{"compound": "Tc3Mo2Nb", "space_group": "P-3m1, No. 164", "system": "(10-12) slab", "method": "r2SCAN+rVV10", "electron work function [eV]": 4.68}
{"compound": "NbS2", "space_group": "R-3m, No. 166", "system": "(0001) slab", "method": "r2SCAN+rVV10", "electron work function [eV]": 5.49}
{"compound": "Ta3Os", "space_group": "P4/mmm", "system": "(102) surface", "method": "r²SCAN", "electron work function [eV]": 4.71}
{"compound": "Ga4Zn3CuBa16N16", "space_group": "Pmmm, No. 47", "system": "(201) slab", "method": "r2SCAN+rVV10", "electron work function [eV]": 1.85}
{"compound": "OsGe2", "space_group": "C2/m, No. 12", "system": "(10-1) slab", "method": "r²SCAN", "electron work function [eV]": 4.68}
{"compound": "CdPtSc", "space_group": "Cmcm, No. 63", "system": "(021) slab", "method": "r²SCAN", "electron work function [eV]": 3.47}
{"compound": "NbTi4C3N2", "space_group": "I4/mmm, No. 139", "system": "(110) slab", "method": "r²SCAN", "electron work function [eV]": 3.37}
{"compound": "WVTi2", "space_group": "F-43m, No. 216", "system": "(210) slab", "method": "r²SCAN", "electron work function [eV]": 3.78}
{"compound": "AlBaGe", "space_group": "P63/mmc, No. 194", "system": "(10-12) slab", "method": "r²SCAN", "electron work function [eV]": 3.12}
{"compound": "Fe3TiSi2", "space_group": "P-3m1, No. 164", "system": "(10-12) slab, non-spin-polarized", "method": "r²SCAN", "electron work function [eV]": 4.68}
{"compound": "Zr3Mg4Y", "space_group": "Im-3m, No. 229", "system": "(211) slab", "method": "r²SCAN", "electron work function [eV]": 3.61}
{"compound": "RuReSc2", "space_group": "Fm-3m, No. 225", "system": "(311) slab", "method": "r²SCAN", "electron work function [eV]": 3.44}